First-principles data

r²SCAN+rVV10 run on monoclinic LaNbO4 (010) grown on TiO2 (101) [I41/amd] finished: interface separation energy = 1.17 J/m², shortest interatomic distance across the interface = 1.99 Å, interface dipole potential step ΔV = -1.01 eV
r²SCAN+rVV10 run on CsCl-type TbMg (110) grown on post-perovskite CaPtO3 (110) finished: shortest interatomic distance across the interface = 1.95 Å, interface dipole potential step ΔV = -1.71 eV
r²SCAN+rVV10 run on interface between W (110) and Ga2O3 (0001) (corundum structure) finished: interface spacing = 2.02 Å
r²SCAN+rVV10 run on hexagonal WC (10-10) grown on cubic TiC (100) finished: interface separation energy = 3.22 J/m², shortest interatomic distance across the interface = 1.51 Å, work function difference (WC minus TiC) = 0.836 eV
HSE06 + spin-orbit coupling run on Al0.5Ga0.5N–GaN heterointerface, coherently strained to (0001)-oriented GaN (remark: this method failed a lab check: barrier for holes) finished: valence band step from GaN to Al0.5Ga0.5N = -0.331 eV
r²SCAN+rVV10 run on TiO2 (101) [I41/amd] grown on trigonal HfS2 (0001) finished: interface separation energy = 0.268 J/m², shortest interatomic distance across the interface = 2.83 Å, interface dipole potential step ΔV = 0.0534 eV
r²SCAN+rVV10 run on orthorhombic RuAs2 (101) grown on tetragonal LaOCl (001) finished: interface separation energy = 0.374 J/m², shortest interatomic distance across the interface = 2.59 Å, interface dipole potential step ΔV = 0.536 eV
r2SCAN meta-GGA run on amorphous La0.9Hf0.1O1.55 on GaN (remark: a learned potential made the glass) finished: insulator density = 6.41 g/cm^3, electronic contribution to the insulator's dielectric constant = 4.19
r²SCAN+rVV10 run on Fm-3m NbN(100) on Pmn21 Cu2ZnSiS4(110) (remark: this method failed a lab check: work of separation) finished: interface separation energy = 0.842 J/m²
r²SCAN+rVV10 run on cubic ScAs (100) grown on tetragonal GeO2 (100) (remark: this method failed a lab check: work of separation) finished: interface separation energy = 0.609 J/m²
r²SCAN+rVV10 run on Tl (0001)–1L MoSi2N4 interface finished: rigid work of separation = 0.329 J/m², interface distance d = 3.41 Å, contact work function = 3.59 eV, vacuum level change (sheet-covered minus bare surface) = -0.0499 eV
r²SCAN+rVV10 run on 2L-CdCl2 finished: separation work = 0.184 J/m², shear stiffness = 11.9 GPa/nm, vdW gap between facing atomic planes = 2.97 Å